Computed values

With r2SCAN, we obtain for the (110) facet of Ti3GeO8 in C222 a surface energy of 1.02 J m⁻².